## Ga2BiSe4 (#126), neutral Cu interstitial (Cu_{i}), 28-atom cell
r2SCAN results
maximum host-atom displacement: 0.145 Å

## Mg3MnTe4 (#115), neutral Mn self-interstitial (Mn_{i}), 32-atom cell
LDA results
remark: doubtful: the result may have an error that comes from the set-up or the analysis
maximum host-atom displacement: 2.404 Å

## Nb2Se3 (P-1), neutral Se interstitial, 30-atom cell
PBE results
maximum host-atom displacement: 1.013 Å

## Bi2VAsO8 (#5), neutral H interstitial (H_{i}), 24-atom cell
PBE results
maximum host-atom displacement: 0.489 Å